Computed values

* Zr₃Al₃C₅ (0001)/SrZnO₂ (100), fit 2: r2SCAN+rVV10 (remark: this method failed a lab check: work of separation) interface separation energy 1.63 J m-2
* Ir (100)/B₆P (101̄1), fit 3: r2SCAN+rVV10 (remark: this method failed a lab check: work of separation) interface separation energy 4.50 J m-2
* Re (101̄0)/CaS (100): r2SCAN+rVV10 (remark: this method failed a lab check: work of separation) interface separation energy 1.21 J m-2
* NaTmS₂ (101̄4)/CuGaSe₂ (110), fit 2: r2SCAN+rVV10 interface separation energy 0.612 J m-2, shortest interatomic distance across the interface 2.31 Å, dipole-induced potential shift at the interface -1.52 eV
* Be (101̄0)/Zr₂Se (100): r2SCAN+rVV10 interface separation energy 2.17 J m-2, shortest interatomic distance across the interface 2.29 Å, ΔΦ (film relative to the substrate) 0.686 eV
* Cu (111)/Ag₂ZnSiS₄ (010): r2SCAN+rVV10 (remark: this method failed a lab check: work of separation) interface separation energy 1.21 J m-2
* Ca (100)/MgO (100), fit 2: r2SCAN+rVV10 (remark: this method failed a lab check: work of separation) interface separation energy 0.388 J m-2
* Nb (110)/Hf (0001): r2SCAN+rVV10 interface separation energy 4.16 J m-2, shortest interatomic distance across the interface 2.75 Å, ΔΦ (film relative to the substrate) 0.125 eV
* TiGe₂ (010)/ZrS₃ (001): r2SCAN+rVV10 (remark: this method failed a lab check: work of separation) interface separation energy 0.457 J m-2
* Sr₃Sn₂O₇ (100)/cubic PbTiO₃ (100): r2SCAN+rVV10 interface separation energy 2.94 J m-2, shortest interatomic distance across the interface 1.94 Å, dipole-induced potential shift at the interface -2.43 eV
* Na₃P (0001)/SnSe (010) (Cmcm): r2SCAN+rVV10 interface separation energy 0.564 J m-2, shortest interatomic distance across the interface 2.67 Å, dipole-induced potential shift at the interface -1.94 eV
* SrS (100)/Ba₂ZrO₄ (001): r2SCAN+rVV10 interface separation energy 1.19 J m-2, shortest interatomic distance across the interface 2.65 Å, dipole-induced potential shift at the interface 1.65 eV
* Cu₂O (111)/ZnSiN₂ (100): r2SCAN+rVV10 interface separation energy 2.30 J m-2, shortest interatomic distance across the interface 1.69 Å, dipole-induced potential shift at the interface -0.249 eV
* Fd-3m Bi2Ir2O7(111) on Im-3m Fe(111): r2SCAN+rVV10 interface separation energy 2.80 J m-2, shortest interatomic distance across the interface 2.08 Å, ΔΦ (film relative to the substrate) 0.248 eV
* Zn₂V₂O₇ (021)/cubic CdSe (110): r2SCAN+rVV10 interface separation energy 0.705 J m-2, shortest interatomic distance across the interface 2.26 Å, dipole-induced potential shift at the interface 0.860 eV
* ZnTiO₃ (0001)/Sb₂Te₂Se (0001): r2SCAN+rVV10 interface separation energy 0.507 J m-2, shortest interatomic distance across the interface 2.83 Å, dipole-induced potential shift at the interface 0.730 eV
* BaBiO₃ (201̄)/6H SiC (0001)A, fit 4: r2SCAN+rVV10 interface separation energy 4.26 J m-2, shortest interatomic distance across the interface 1.60 Å, dipole-induced potential shift at the interface -0.929 eV
* Fm-3m Au(110) on Fm-3m Ba2MgWO6(110), fit 3: r2SCAN+rVV10 (remark: this method failed a lab check: work of separation) interface separation energy 1.11 J m-2
* VFeSb (110)/ScPdSb (110): r2SCAN+rVV10 interface separation energy 2.26 J m-2, shortest interatomic distance across the interface 2.62 Å, dipole-induced potential shift at the interface 0.273 eV
* RuSi (100)/Na₃P (101̄1): r2SCAN+rVV10 interface separation energy 1.39 J m-2, shortest interatomic distance across the interface 2.33 Å, dipole-induced potential shift at the interface 3.17 eV
* BeO (112̄0)/CaTe (100): r2SCAN+rVV10 interface separation energy 0.371 J m-2, shortest interatomic distance across the interface 2.76 Å, dipole-induced potential shift at the interface -0.300 eV
* V₂AlC (0001)/Zn (0001), fit 2: r2SCAN+rVV10 interface separation energy 3.45 J m-2, shortest interatomic distance across the interface 2.48 Å, ΔΦ (film relative to the substrate) 0.650 eV
* CaCd₂As₂ (0001)/PbS (111), fit 2: r2SCAN+rVV10 interface separation energy 0.662 J m-2, shortest interatomic distance across the interface 2.64 Å, dipole-induced potential shift at the interface 0.0406 eV
* hexagonal GaN (112̄0)/cubic ZnS (100): r2SCAN+rVV10 interface separation energy 1.58 J m-2, shortest interatomic distance across the interface 1.93 Å, dipole-induced potential shift at the interface 0.610 eV